DFT results

Y2O3 glass, one triplet O2 molecule, at one cell's bottleneck, centred 1.78 Å from the nearest atom of the undisturbed glass, closest contact O to O 2.12 Å / r²SCAN+rVV10 (remark: not checked against measurements; a learned potential made the glass; bonds of the glass change; the search can miss sites where the gas takes an electron or reacts; for the intact gas, which may also react with the glass; the gas reacts beyond the saddle; the gas is partly an ion, which semilocal DFT favours; some of the gas's spin passes to the glass; a lower path may be missing; counted from a lower form of the glass; the top is approximate, as no saddle converged) / overall diffusion barrier along the optimal minimum-energy path (MEP) through the glass, referenced to the lowest-energy site: 2.83 eV
La-substituted beta-Ga2O3 (C2/m, Ga-site fraction 1.67%, dopant concentration 6.3×10²⁰ cm⁻³), periodic array of neutral dopants, site beside 6 O, at the undoped r2SCAN lattice, no spin-orbit coupling / TASK on r²SCAN geometries (remark: not checked against measurements) / electron–dopant scattering potential (rms matrix element × cell volume) for states 0.56 Å⁻¹ apart and 0.92 eV from the band edge: 37 eV Å³
gaseous germylene (GeH2), Ge atom (bonded to 2 H), isolated molecule / all-electron r²SCAN ΔSCF on r²SCAN+rVV10 geometries / Ge 3d5/2 chemical shift referenced to the germanium atom bonded to 4 H in the free GeH4 molecule: 0.64 eV
surface reaction MoOF4(ads) + H(ads) → MoOF3(ads) + HF(ads) on Mo(110) bearing 10.7 preadsorbed H per nm², 1.12 nm² cell / rev-vdW-DF2 (remark: this method missed its lab check on clean surfaces' barriers; the barrier may be too high, as the path starts above the reactants' lowest state; the barrier may be too low, as DFT didn't follow the whole path) / activation energy relative to the separately adsorbed reactants: 1.68 eV
breaking of the Ga-N bond in a cluster model of GaN, Ga(OH)2(H2O)-NHGa(OH)2(H2O), on reaction with HBr in the aqueous phase, 3 further explicit waters, etchant at 1 mol/L, its parts already together, a path on which the metal first binds the new group / ωB97M-V/C-PCM//B3LYP-D4 (remark: this method missed its lab check; includes the metal's uptake of water; the metal may hold too few waters; forms with a further bridge, which can be much lower, were left out) / G(reactant complex) − G(separated reactants) at 25 °C: -44.9 kJ/mol / Gibbs energy of activation Δ‡G for TS1 measured from the isolated reactants (formation of the Ga-Br bond, 25 °C): -37.8 kJ/mol
amorphous InGaZnO4 with 6.9 OH/nm², reaction O-H* + O-GaEt2* → (O)2GaEt* + C2H6 (later ligand exchange; following O-H* + GaEt3 → O-GaEt2* + C2H6; the grafted Ga is bonded to two O of the surface), 1.16 nm² cell / r²SCAN+rVV10 (remark: one patch of a glass that a learned potential made) / TS distance between the H and C atoms that become bonded: 1.31 Å / TS bond length of the O–H bond that is cleaved: 1.34 Å / TS bond length of the Ga–C bond that is cleaved: 2.19 Å / lower bound on the imaginary mode frequency at the first-order saddle point: 961 cm⁻¹
amorphous HfO2 film on amorphous InGa3Zn2O8, added F atom (bonded to 1 Zn at 2.16 Å and 2 Hf at 2.25 to 2.50 Å; at the interface) at an O vacancy with added 2 F (charge 0; 0.2 Å into the amorphous HfO2 from the interface) in a stack / HSE06 hybrid DFT (remark: one small model of the interface; includes a wider rearrangement of the stack; a lower structure may be missing) / ground-state IAO charge of F: -0.63 e
β-ZrF4(100), reaction Zr(OH)* + F* + H2O(g) → Zr(OH)2* + HF(g) at a top Zr atom (originally bonded to 6 F), 1.54 nm² cell / HSE06-D3(BJ)//r²SCAN+rVV10 (remark: not checked against measurements) / ΔE_rxn for the ligand-uptake step: 0.28 eV
an O vacancy with 2 N in place of 2 O beside it near the interface of amorphous SiO2 on amorphous InGaZnO4 (model 2), 0.5 Å into the amorphous InGaZnO4 from interface 2 / HSE06 hybrid DFT (remark: one site in one model; involves a charge at which two N have bonded as N2 or its anion; the defect moves or rebonds away from this site; this method missed its lab check) / isotropic N-14 hyperfine coupling constant of the atom with the largest spin density, charge state +5: 15.2 MHz
alpha-SnO, F dopant on an O site next to a H interstitial, charge +2, C1 symmetry, local vibrational mode: the 2nd highest of 3, a bend or wag of H across its bond to O / r2SCAN meta-GGA / harmonic vibrational frequency: 994 cm⁻¹ / harmonic mode frequency ω (72-site supercell, Brillouin zone sampled at one point): 1014 cm⁻¹ / ω_harm (defect H → D): 711 cm⁻¹
Pca2₁ Hf0.5Zr0.5O2, (101) film at 0% biaxial strain, one quasi-random Hf16Zr16O64 cell, uniform polarization reversal with oxygen crossing the cation planes, through Pbcm / r2SCAN meta-GGA (remark: not checked against measurements) / activation barrier for ferroelectric switching: 167.3 meV per formula unit / Ps along c (ΔP/2): 68.5 μC/cm²
Co [P63/mmc], free-standing 1.19 nm thick (0001) film, 6 atomic layers, with 9.6 Cl atoms/nm² adsorbed in an ordered layer on the top face / r²SCAN on rescaled PBEsol geometries / max. site magnetic moment: 1.89 Bohr magnetons / minimum local magnetic moment (negative if antiparallel to the largest): 0.06 Bohr magnetons / sum of local magnetic moments per 13-atom cell: 22.04 Bohr magnetons
arsenic on the gallium site near the HfO2/GaAs(110) interface, 1.1 Å into the GaAs from interface 2, the lower (110) face of GaAs against HfO2, at a site bonded to 3 As + 1 O / HSE06 hybrid DFT (remark: one site in one model; this method missed its lab check) / (+2/0) charge transition level above the VBM of GaAs: 0.07 eV / Ec − E(+2/0), GaAs: 1.18 eV / ε(+2/0) − E_VBM, a-HfO2: 3.18 eV / CTL (+2/0) depth below the a-HfO2 CBM: 2.37 eV
amorphous In-Ga-Zn oxide (In:Ga:Zn = 3:1:1), O atom (bonded to 3 In and 1 Ga; to 2 In and 1 Ga without the defect; 2.93 Å from the defect) at an O vacancy holding one H (charge +1; as H on metal; the missing O was bonded to 2 In, 1 Ga and 1 Zn; nearest metals Ga at 1.7 Å, In at 2.2 Å, In at 2.3 Å, Zn at 2.7 Å and Ga at 3.2 Å) / LAK on r²SCAN geometries (remark: such values missed their lab check; a learned potential made the glass; includes a lasting rearrangement of the glass) / ¹⁷O quadrupolar coupling constant C_Q: 3.29 MHz
zircon-type HfSiO4, N dopant on an O site, net spin 2 μB at charge +3 and 1 μB at charge +2, in a metastable form at charge +2 / r2SCAN meta-GGA (remark: one charge is never the lowest (negative U); the same atoms are lower as another defect; the spin is unsure; from an extrapolated curve; such values missed their lab check) / lattice relaxation energy in charge state +3, starting from the relaxed structure of charge state +2: 1.46 eV / SHR in charge state +3, from the geometry of charge state +2: 48
wurtzite GaN [P63mc], Mg on Ga's site next to Si on Ga's site, charge 0, C1 symmetry, local vibrational mode: the 6th highest of 9, mostly of atoms other than the defect's Si, in a phonon gap / r2SCAN meta-GGA / fraction of the mode's kinetic energy on one N atom 1.74 Å from the defect Si atom: 0.28 / fraction of the mode's kinetic energy on an N atom 1.79 Å from the defect's Si (larger fraction of 2 such atoms): 0.27 / fraction of the mode's kinetic energy on one N atom 1.78 Å from the defect Si atom: 0.20 / fraction of the mode's kinetic energy on an N atom 1.79 Å from the defect's Si (smaller fraction of 2 such atoms): 0.08 / fractional contribution to the mode kinetic energy from a Mg atom in the neighbourhood of the defect: 0.05
N2H4 on the bare In2O3(111) surface, bixbyite structure, coverage 0.56 per nm², intact / HSE06-D3//r²SCAN+rVV10 / binding energy to the surface (negative if bound): -1.44 eV
PF3/Rh(100) / r²SCAN+rVV10//rev-vdW-DF2 (remark: the same calculation in rev-vdW-DF2 missed its lab check) / ΔE_ads (negative for stable adsorption): -2.31 eV / formation energy referenced to gas-phase HF, PH3 and H2: -3.71 eV
Ir adatom on Au(111) / transition-state theory on PBEsol with r²SCAN+rVV10's prefactor (remark: the same calculation in r2SCAN+rVV10 missed its lab check on barriers; functionals disagree on its spin; only a scale, as the barrier is under 3 kT) / adatom hop rate per path along the easy diffusion direction at 400 °C: 1.4e+11 s⁻¹
Ag diffusion in Ru (bulk) / DFT (PBEsol) (remark: the same calculation in r2SCAN missed its lab check) / migration energy of the Ag–vacancy pair on Ru sites: 2.45 eV
orthorhombic PbZrO3, Ge dopant on a Pb site, on the 4g site with 4 O neighbours at a mean 2.50 Å / r²SCAN with HSE06 band edges (remark: the host's gap is unsure) / (+2/0) transition level above the valence band: 1.63 eV / (+2/0) transition level below the conduction band: 2.22 eV
clean GaAs(110), strained by +3.0% in its plane, neutral Zn atom on Ga's site, 1.44 nm² cell / HSE06-D3(BJ)//r²SCAN+rVV10 (remark: r2SCAN+rVV10 missed its lab check; its electronic state is in doubt) / total-energy difference E_surface layer − E_6th layer: -0.41 eV / E_seg (layer 6 → layer 2), negative if favorable: -0.02 eV / segregation energy from the sixth atomic layer to the third atomic layer, negative if favourable: -0.08 eV / E_seg(6→4), negative = favourable: -0.04 eV
*CH3N(CH)CHC(CH2)O decomposition to *CH3NCHC(CH2)O + *CH over the Ni/Si-terminated (010) facet of NiSi (lattice constants b < a < c) / rev-vdW-DF2 (remark: this method missed its lab check) / intrinsic activation energy of the surface step, from the adsorbed reactant: 1.17 eV
Mo3Al [Pm-3n], Au migration by the vacancy mechanism, on Mo's site, paired with a vacancy of Mo / optB86b-vdW on r²SCAN geometries (remark: the same calculation in r2SCAN missed its lab check; an upper bound) / Q at fixed vacancy concentration: 2.13 eV
MgO, Co dopant on a Mg site, charge +2, spin 1/2, about D3d symmetry, nucleus: Co with 6 O at 1.92 Å, part of the defect and with the most spin / PBEsol on HSE06 geometries (remark: a mean over unlike nuclei or directions; another electronic state than HSE06's) / spin-up minus spin-down electron count in the atom's Voronoi cell: 0.805 electrons
gas-phase dissociative electron attachment e⁻ + Ni(OH)(dmamp) → Ni(OH) + dmamp⁻, dmamp: 1-dimethylamino-2-methyl-2-propoxo / ωB97M-V//ωB97X-D3(BJ) (remark: not checked against measurements) / thermodynamic threshold energy at 0 K: 2.51 eV
bare GaP(110), etch step (*P)2(*PH)GaCl → the surface without it + GaCl(g) (GaCl leaving; once the site has reacted with 1 HCl), 1.25 nm² cell / r²SCAN+rVV10 (remark: a structure isn't fully relaxed; it's only for a move to another site; its electronic state is in doubt; the saddle may be that of another motion) / Bader charge of the reacting Ga at the TS: 0.86 e
NbC [Fm-3m, No. 225], Hf dopant on a Nb site / RPBE on r²SCAN geometries (remark: not checked against measurements; the ideal crystal is unstable in this method) / heat of solution of hafnium (references: bulk Hf and bulk Nb): -0.78 eV
AlN, Be dopant on an Al site, charge 0, spin 1/2, about C3v symmetry, nucleus: Al with 4 N at 1.89 to 1.91 Å, 4.97 Å from the atom with the most spin, mean of 3 alike / HSE06 hybrid DFT (remark: the isotropic part lacks core polarization) / ²⁷Al principal hyperfine constant Aii (smallest in magnitude): 0.90 MHz / aluminum-27 A-tensor principal value ranked second by magnitude: 1.02 MHz / largest-magnitude principal value of the ²⁷Al hyperfine tensor: 3.17 MHz
B–O bond cleavage in B(OH)2-OSi(OH)3 (a borosilicate glass cluster model) by H3PO4 in aqueous solution, no further explicit waters, etchant at 1 mol/L, associative path / PBE0-D3(BJ)/SMD//B3LYP-D4 (remark: this method missed its lab check) / G(reactant complex) − G(separated reactants) at 25 °C: -1.9 kJ/mol / free energy of TS1 (B–O formation with H transfer) relative to the isolated reactants at 25 °C: 48.1 kJ/mol / free energy ΔG of the reaction intermediate referenced to infinitely separated reactants (adduct, 25 °C): 46.1 kJ/mol / Gibbs free energy of TS2 (B–O bond cleavage) relative to the separated reactants at 25 °C: 50.0 kJ/mol / G_rel of the product complex (25 °C, reference: infinitely separated reactants): 14.6 kJ/mol
Mo3Si [Pm-3n], Cd on Mo's site / RPBE on r²SCAN geometries (remark: not checked against measurements) / heat of solution of cadmium (references: bulk Cd and bulk Mo): 3.37 eV
Ge, Co substitutional, neutral, 1 unpaired electron, 1e20 defects/cm³ / HSE06 (partly with r²SCAN force constants) + T-matrix and Boltzmann transport (remark: the same calculation in r2SCAN missed its lab check; leaves out scattering by the defect's spin or reorientation; from a small supercell, whose images affect the defect strongly) / average rate of phonon scattering by defects at 0.5 THz: 0.18 ns⁻¹ / average rate of phonon scattering by defects at 1 THz: 4.1 ns⁻¹ / average rate of phonon scattering by defects at 1.5 THz: 65 ns⁻¹ / average rate of phonon scattering by defects at 2 THz: 66 ns⁻¹ / average rate of phonon scattering by defects at 3 THz: 58 ns⁻¹ / average rate of phonon scattering by defects at 4 THz: 31 ns⁻¹